{"compound": "sapphire (Al₂O₃)", "system": "hafnium–calcium defect pair (Hf_{Al}–Ca_{Al}), charge +2, spin 1, about C1 symmetry, nucleus: Ca with 6 O at 2.06 to 2.38 Å, part of the defect, 4.13 Å from the atom with the most spin", "method": "r2SCAN on HSE06 geometries", "remark": "the isotropic part lacks core polarization", "A_iso(⁴³Ca) [MHz]": -11.6, "anisotropic ⁴³Ca hyperfine constant b (A∥ = a + 2b) [MHz]": -1.72}